HSE06 hybrid DFT run on NbVW2 (F-43m) finished: energy of formation = -0.05 eV per atom
r2SCAN meta-GGA run on LiCu3AgZn4 (Imm2) finished: energy of formation = -0.07 eV per atom
DFT (PBEsol) run on BaAu4As2 (C2/m) finished: energy of formation = -0.31 eV per atom
r2SCAN meta-GGA run on HfPdZn2 (F-43m) finished: energy of formation = -0.44 eV per atom
SCAN+rVV10 run on KGaSe2 (C2/c) (remark: doubtful: it includes the strain energy of another functional's geometry) finished: energy of formation = -1.02 eV per atom
RPA@r²SCAN run on B8As3P5 (Cm) finished: energy of formation = -0.35 eV per atom
r2SCAN meta-GGA run on W2RuNi2Si4 (P3m1) finished: energy of formation = -0.08 eV per atom
HSE06 hybrid DFT run on Zr4NbC4 (I4/m) (remark: doubtful: it includes the strain energy of another functional's geometry) finished: energy of formation = -0.88 eV per atom
DFT (PBEsol) run on Cu2AgInP2O8 (C2/m) finished: energy of formation = -1.51 eV per atom
r2SCAN meta-GGA run on Ba6Sr5CaMg4 (C2/m) finished: energy of formation = -0.02 eV per atom
vdW-DF2 run on VMo2O8 (P-3m1) finished: energy of formation = -2.41 eV per atom
AM05 run on NiZrP2 (P4/nmm) (remark: doubtful: it includes the strain energy of another functional's geometry) finished: energy of formation = -1.08 eV per atom